First-principles data

formula & space group & system & method & remark & result \\
\hline
single Ag adatom on Ag(111) with the in-plane lattice expanded by 3% in both directions & - & - & r2SCAN+rVV10 & - & nearest Ag neighbor distance in the transition-state geometry of the most favorable hop 2.65 Å; height above the topmost atom of the clean surface at the saddle point of the lowest-barrier hop 2.02 Å; net atomic charge from Bader analysis at the saddle of the easiest hop -0.01 e; magnitude of the adatom's Hirshfeld spin moment at the transition state of the lowest-barrier hop 0.00 μB \\
HfCp(NMe2)3 adsorbed on Ir(111), with a quarter layer of O in fcc hollows (2×2) & - & molecularly adsorbed at 0.98 per nm² & r2SCAN+rVV10 & - & deformation energy of the substrate 0.36 eV; deformation energy of the adsorbate 2.29 eV; interaction energy between the deformed adsorbate and the deformed surface -5.01 eV; adsorption energy contribution from nonlocal vdW correlation -1.30 eV \\
TaN (tantalum mononitride) & P-62m & bound F–vacancy pair, with the vacancy on the N site,, F coordinated by 5 Ta, vacancy formation energy included, F referenced to F2 gas and removed N to elemental N & PBEsol on rescaled r2SCAN geometries & not checked against measurements & solution energy without ZPE correction 2.58 eV; ΔE_sol (with r2SCAN ZPE correction) 2.60 eV \\
single Li interstitial in a-C:H with 36% H content & - & net charge +1, mean of the cells & r2SCAN & the glass is a bond-switching model & QTAIM charge of Li at the transition state of migration 0.93 e; total magnetic moment at the transition state of migration 0 μB; Li nearest-neighbor distance at the top of the migration barrier 1.94 Å; strain energy of the glass at the transition state of migration 0.17 eV \\
aqueous-phase [RuO(O2)(OH)2(H2O)] & - & trigonal bipyramidal, triplet, ligand bound by 1 O; ligand, in any protonation state: peroxide & B3LYP-D4/C-PCM with 12 explicit outer waters & a ligand is largely a radical, so the oxidation state is only formal & d_av(Ru–O_ligand) 2.037 Å; mean Ru–oxo bond distance 1.692 Å; average Ru–OH bond length 1.868 Å; average ruthenium–water bond length 2.114 Å; total number of HBs donated to the outer solvating waters 4; H-bond count with outer waters (solute as acceptor) 2 \\
amorphous In-Ga-Zn oxide (In:Ga:Zn = 2:1:1) & - & O atom (bonded to 3 In and 1 Zn; 3.69 Å from the defect) at an O vacancy holding one H (charge -1; as H on metal; the missing O was bonded to 1 In and 2 Ga; nearest metals Ga at 1.9 Å, In at 2.0 Å, Ga at 2.7 Å, Zn at 3.1 Å and Zn at 3.3 Å) & r2SCAN & such values missed their lab check; a learned potential made the glass; it may ionize in a larger cell; metals trap two of the electrons, and in HSE06 such forms are almost never as stable as charge +1 & C_Q(¹⁷O) 2.77 MHz; EFG tensor asymmetry 0.54 \\
clean NiAl(110) & - & C atom (in C5MoO5; bonded to O and Mo; one of 5 alike) of reacted Mo(CO)6 (split into C5MoO5 (on Al and Ni) and CO (on Ni)), at a coverage of 1.08/nm² & PBEsol ΔSCF on r2SCAN+rVV10 geometries & its lab check passed, but had no case like this; other products may be lower & C 1s core-level binding energy relative to E_F (calibrated against one experimental peak) 286.16 eV \\
the reaction CH3NH2* → CH3NH* + H* on W(110) & - & - & RPBE//rev-vdW-DF2 & - & forward barrier E_a,fwd, referenced to the adsorbed reactant 1.00 eV; transition-state energy relative to the gas-phase reactant 0.23 eV \\
the gas-phase dissociative ionization e⁻ + MoCpCl → MoCl⁺ + Cp + 2 e⁻ & - & - & B2GP-PLYP-D3(BJ)//ωB97X-D3(BJ) & not checked against measurements & 0 K thermochemical threshold energy 12.16 eV \\
the reaction C2H5* → CH3* + CH2* on N/Ti-terminated TiN(100) & - & - & harmonic transition-state theory on rev-vdW-DF2 & this method missed its lab check on barriers & lg(k_fwd/s⁻¹) at 200 °C -11.9; lg(k_fwd/s⁻¹) at 300 °C -7.6; lg(k_fwd/s⁻¹) at 400 °C -4.6; log10 k_b (s⁻¹ per site, unit coverages) at 300 °C 2.2 \\
reaction WCl5(g) + 9/4 Si2H6(g) → WSi2(s) + 5/2 SiCl2(g) + 27/4 H2(g) & - & - & rev-vdW-DF2 & this method missed its lab check, putting depositions too far uphill & ΔE_el for the reaction -1.40 eV; reaction free energy at 200 °C with each gas at 1 bar -4.99 eV; reaction free energy at 300 °C with each gas at 1 bar -5.66 eV; reaction free energy at 400 °C with each gas at 1 bar -6.34 eV \\
Ga-doped m-Hf0.5Zr0.5O2 (P21/c), 12.5 cat% Ga, with 3.12% compensating O vacancies & - & unstressed, disorder represented by a single Hf14Zr14Ga4O62 quasirandom cell & PBEsol & not checked against measurements & mean optical dielectric constant 4.99 \\
antipolar orthorhombic (Pbca) ZrO2 with Al on 6.25% of cation sites, compensating vacancies on 1.56% and uncompensated vacancies on 1.56% of O sites & - & unstressed, disorder represented by a single Zr30Al2O62 quasirandom cell & LDA & not checked against measurements & shortest pseudocubic lattice parameter 4.976 Å; intermediate-length cell edge in the pseudocubic setting 5.015 Å; largest of the three pseudocubic cell lengths 5.172 Å \\
surface reaction SiI3N(C(CH3)(NCH(CH3)2))(CH(CH3)2)(ads) → iPr-amd(ads) + SiI3(ads) on NiSi2(111) with Si termination & - & iPr-amd: N,N'-diisopropylacetamidinate & harmonic transition-state theory on rev-vdW-DF2 & this method missed its lab check on barriers & log10 k_b (s⁻¹ per site, unit coverages) at 300 °C -16.5; log10 of the reactive sticking coefficient at 300 °C -17.6 \\
one Mo atom on free-standing pristine monolayer 1H-MoS2, at 6% biaxial tension & - & - & HSE06+rVV10 on r2SCAN+rVV10 geometries & not checked against measurements; may not be converged; assumes that the spin changes freely & energy barrier for passing through the monolayer from its lowest-energy site 2.02 eV \\
reaction IrCp(CO)2(g) + 4 AlH(CH3)2(g) → IrAl(s) + AlCp(g) + 2 Al(CH3)3(g) + 2 CO(g) + H2(g) + 2 CH4(g) & - & - & optB88-vdW//rev-vdW-DF2 & this method missed its lab check, putting depositions too far uphill & ΔE_el for the reaction -2.97 eV; reaction free energy at 200 °C with each gas at 1 bar -4.17 eV; reaction free energy at 300 °C with each gas at 1 bar -4.45 eV; reaction free energy at 400 °C with each gas at 1 bar -4.71 eV \\